When SrCaMgS3 in C2/c is calculated with evGW@r²SCAN, the calculated minimum direct energy gap is 5.033 eV. When Mg2ZnAs2 in P3m1 is calculated with r2SCAN, the lattice thermal conductivity at 300 K, averaged over x, y and z is 1.823 W/(m·K), the lattice thermal conductivity perpendicular to the c axis at 300 K is 2.112 W/(m·K), the lattice thermal conductivity κL along c at 300 K is 1.244 W/(m·K) and the isotopically pure lattice thermal conductivity κ_pure at 300 K, averaged over x, y and z is 1.840 W/(m·K). When cubic AuCaBi is calculated with PBEsol, the lowest Γ-point phonon frequency excluding acoustic modes (imaginary reported as negative) is 92.61 cm^-1. When Mn2SnTe4 in Cmmm is calculated with PET-OMat-S (machine-learned potential) (remark: not the ground state), the shear modulus (VRH average) is 19.84 GPa, the Hill Young's modulus EH is 50.62 GPa, the Hill-averaged Poisson ratio is 0.276, the longitudinal sound speed in the polycrystalline material is 3.185 km/s, the shear sound speed (polycrystalline) is 1.772 km/s and the Debye characteristic temperature from elastic data is 194.1 K. When SrMg2Ag4 in I4/mmm is calculated with PET-OMAD-S (machine-learned potential), the formation energy is -0.2 eV per atom. When La2SeO5 in Aem2 is calculated with SevenNet-l3i5+D3(BJ) (machine-learned potential), the V/N is 17 Å^3/atom. We ran PBEsol on YScSe2O6F2 in Pm and found that its V/N is 15 Å^3/atom. When ordered Cd0.5Zn0.5SnAs2 in I-4 (at 6 GPa) is calculated with WC, the V/N is 24 Å^3/atom. We ran PBEsol on Cd6S3Se2Te in R3m and found that its C44 is 13.12 GPa, its Hill-averaged Poisson ratio is 0.368, its longitudinal sound speed in the polycrystalline material is 3.712 km/s, its shear sound speed (polycrystalline) is 1.696 km/s and its Debye characteristic temperature from elastic data is 189.1 K. We ran r2SCAN on TiNb5 in Cmmm (at 7.5 GPa) (remark: without LO-TO splitting) and found that its top zone-centre optical mode is 234 cm^-1. When HfNi4Au in F-43m is calculated with PBEsol, the bulk modulus is 216 GPa. When ScNb2Al in P4/mmm is calculated with HSE06, the calculated VBM–CBM gap is 0.0 eV. When SnPb3F4Br4 in Cm is calculated with DD-RSH-CAM+SOC, the calculated VBM–CBM gap is 3.5 eV. When CuCNTe in P6_3mc is calculated with RS-DDH, the calculated minimum direct energy gap is 2.662 eV. When PbSe2 in I4/mcm (+1.5% biaxial strain in the (001) plane, other dimensions held) is calculated with PBEsol, the strain energy per atom is 4.652 meV/atom and the avg. in-plane stress (+ = tension) is 1.833 GPa. When Fe2Pd2Al in R-3m is calculated with r²SCAN+rVV10, the near-Fermi-level density of states (DOS, window half-width ≈ 0.2 eV) is 0.629 states/eV per atom, the DOS spin polarization near EF is -53.77 % and the max. atomic spin moment ms is 3.044 μ_B.